| Crystal | Space group | Case | Functional | Result | measured |
|---|---|---|---|---|---|
| NaMn<sub>2</sub>ScO<sub>6</sub> | P2<sub>1</sub>/m | - | HSE06 | computed energy band gap 3.00 eV | - |
| SrNi<sub>5</sub>Si<sub>3</sub> | Cmcm | - | r2SCAN | E<sub>form</sub> -0.56 eV per atom | - |
| BaAu<sub>2</sub>SnS<sub>4</sub> | I222 | - | HSE06 | computed minimum direct band gap 2.28 eV; D<sub>calc</sub> 5.93 g/cm³; signed distance to the hull of all other phases (positive above) -10 meV/atom | BaAu2SnS4 (orthorhombic, C2221): density 6.34 g/cm³ (calculated from lattice parameters) |
| PtZnGa | I4/mmm | - | r2SCAN | B<sub>0</sub> 131 GPa | - |
| K<sub>2</sub>HgSe<sub>2</sub> | Ibam | ISPIN = 1 | r²SCAN+rVV10 | average volume per atom 31.9 A^3/atom | - |
| RbCr2F6 | P21/c | - | r²SCAN+U | computed energy band gap 0.71 eV | - |
| Ba<sub>2</sub>La<sub>2</sub>Rh<sub>7</sub> | P-3m1 | - | r2SCAN | E<sub>form</sub> -0.41 eV per atom | - |
| MnZrF<sub>6</sub> | Imma | - | r2SCAN | average volume per atom 21.8 A^3/atom | - |